Calculations on Ag2AuTeSe3Br in Cm with HISS yield a computed VBM–CBM gap of 1.45 eV.

With HSE06, we obtain for PbS₂Se₂Sn₅Te₂ in Amm2 a computed VBM–CBM gap of 0.31 eV.

Calculations on Au₂CaMgSi in I-4m2 with WC yield a computed VBM–CBM gap of 0.00 eV.

Calculations on BaSb in P-6m2 with HSE06 yield a computed VBM–CBM gap of 0.57 eV.

With SOGGA11, we obtain for GeO₆SiSn in P312 a computed VBM–CBM gap of 2.69 eV.

With LDA, we obtain for ordered CdS₀.₂₅Se₀.₅Te₀.₂₅ in P-4m2 a computed VBM–CBM gap of 0.21 eV.

With N12-SX, we obtain for Sc2SiGe in Amm2 (+2.25% shear strain between [010] and [001]) a computed VBM–CBM gap of 0.00 eV.

Calculations on Hf₃S₈Sr₂ in C2/m (under 2 GPa) with LDA yield a computed VBM–CBM gap of 1.50 eV.

With HSE06, we obtain for NiPtAl4 in P4/mmm a computed VBM–CBM gap of 0.00 eV.

With HSE06+D3(BJ), we obtain for ZrSe₂ (zirconium diselenide) in R-3m a computed VBM–CBM gap of 0.55 eV. In experiments on ZrSe2 (phase not stated), the band gap is 1.2 eV (single crystal, 298 K, indirect, E perpendicular to c, optical transmission).

Calculations on Fr2SnCl4 in I4/mmm (on the lattice of Fr2GeCl4) with HSE06 yield a computed VBM–CBM gap of 1.54 eV.

Calculations on MgSb₂ in Pna2₁ with r2SCAN yield a computed VBM–CBM gap of 1.20 eV.

With HSE06, we obtain for ordered Zr₀.₅Ti₀.₅Ge in P2/m a computed VBM–CBM gap of 0.00 eV.

With r2SCAN+D3(BJ), we obtain for MoWNb2S4Se4 in Pmm2 a computed VBM–CBM gap of 0.00 eV.

With r2SCANh, we obtain for α-BiO₅PbV (under 5 GPa) a computed VBM–CBM gap of 3.50 eV.

With PBEsol0+SOC, we obtain for ZnPb3Sn2Te6 in C2/m a computed VBM–CBM gap of 0.73 eV.

With HSE06, we obtain for K5Li3O4 in P-43m a computed VBM–CBM gap of 3.41 eV.

With evGW@r2SCAN, we obtain for AgGa2PSe2 in I-4m2 a computed VBM–CBM gap of 1.50 eV.

With HSE06, we obtain for HfPtSi in F-43m (-1% uniaxial strain along [001]) a computed VBM–CBM gap of 1.77 eV.

Calculations on NiOZr₃ in Cmcm ((001) in-plane biaxial strain of +2%, no out-of-plane cell relaxation) with HISS yield a computed VBM–CBM gap of 0.00 eV.

With PBEsol, we obtain for CdLa₂ in Cmcm a computed VBM–CBM gap of 0.00 eV.

With r2SCAN, we obtain for TiMoGe2Si2 in Amm2 (+2% uniaxial strain along [001], other dimensions held) a computed VBM–CBM gap of 0.00 eV.

Calculations on HfVB2 in Amm2 with PBEsol yield a computed VBM–CBM gap of 0.00 eV.

With HSE06, we obtain for bromellite (beryllium oxide) (shear strain of +3.6% between the [0001] and [1-100] directions) a computed VBM–CBM gap of 9.43 eV. Measurements on unstrained BeO (P63mc) find a band gap of 10.59 eV (ground-state structure, not zinc-blende; at Γ).

With r2SCAN, we obtain for ordered AlP₀.₇₅As₀.₂₅ in P-4m2 a computed VBM–CBM gap of 1.72 eV.

Calculations on ordered HgS₀.₆Te₀.₄ in Imm2 (lattice parameters set to Cd₅S₃Te₂ values) with HSE06 yield a computed VBM–CBM gap of 0.00 eV.

Calculations on Mg₂O₄Zr in Imma with HISS yield a computed VBM–CBM gap of 6.37 eV.

Calculations on ordered Hf₀.₅Ti₁.₅Ga in P-3m1 with r2SCAN yield a computed VBM–CBM gap of 0.00 eV.

Calculations on HfN₆Zr₅ in P4/mmm with HSE03+SOC yield a computed VBM–CBM gap of 0.00 eV.

With PBEsol0, we obtain for ordered SnHg₀.₅Zn₁.₅Te₃ in P3m1 a computed VBM–CBM gap of 1.05 eV.

Calculations on LuNbO4 in F-43m with r2SCAN+D3(BJ) yield a computed VBM–CBM gap of 5.19 eV.

With DD-RSH-CAM, we obtain for KRhSe₂ in R-3m a computed VBM–CBM gap of 1.92 eV.